First-principles data

[rev-vdW-DF2] amorphous SiO2 with 4.1 OH/nm², band of the torsion of OH bonded to Si (mixed with the motion of the slab's own bonds; skeletal bend at Si bonded to four O; the higher in wavenumber of 2 such; one mode per cell) at the reacting site after the step O-H* + SiMe3(OEt) → O-SiMe2(OEt)* + CH4, computational cell 1.5 nm² in area (remark: not checked against measurements; one small patch, and a learned potential made the glass; the product may have lower forms; less sure, as it couples to atoms that were held): infrared intensity (per cell, field normal to the surface) = 0.4 km/mol